DFT results

We ran HSE06 hybrid DFT on the point defect W_Al in Al₈SbAs₇ in F4̄3m (an ordered alloy, on the 16e site with 3 As + 1 Sb neighbours at a mean 2.49 Å) and found that its minimum W–As interatomic distance in charge state +1 is 2.47 angstrom, its Δr(W) from the lattice site, q = +1 is 0.09 angstrom, its minimum W–As interatomic distance in charge state 0 is 2.49 angstrom and its Δr(W) from the lattice site, q = 0 is 0.19 angstrom.